Calculated properties

At the LAK on r2SCAN geometries level, a Ga atom (bonded to 4 O; 3.84 Å from the defect) at an O vacancy holding one H (charge -1; as H on metal; the missing O was bonded to 1 In and 2 Ga; nearest metals Ga at 1.3 Å, Ga at 1.8 Å, In at 2.4 Å, Ga at 3.1 Å and Ga at 3.6 Å) in a-In-Ga-O (cation ratio In:Ga = 1:5) (remark: such values missed their lab check; a learned potential made the glass; the structure isn't a minimum in HSE06; it may ionize in a larger cell; metals trap two of the electrons, and in HSE06 such forms are almost never as stable as charge +1) shows a gallium-71 quadrupolar coupling C_Q of -18.9 MHz.

According to HSE06 on r2SCAN geometries, a Ga atom (bonded to 4 O at 1.81 to 1.90 Å) (the lower in coupling of 2 such) in a-Ga-Zn-O (cation ratio Ga:Zn = 5:1) (defect-free, quenched sample 7) (remark: such values missed their lab check; a learned potential made the glass) has a gallium-71 quadrupolar coupling C_Q of -17.7 MHz.

At the r2SCAN meta-GGA level, a Ga atom (bonded to 4 O; 3.98 Å from the defect) at interstitial H (charge -1; as H on metal; nearest metals Zn at 1.6 Å, Ga at 1.8 Å, Ga at 2.9 Å, Zn at 3.1 Å and Zn at 3.2 Å) in amorphous Ga-Zn oxide (Ga:Zn = 2:1) (remark: such values missed their lab check; a learned potential made the glass; usually not the lowest form at this charge) shows a gallium-71 quadrupolar coupling C_Q of -16.1 MHz and an electric field gradient asymmetry parameter of 0.58.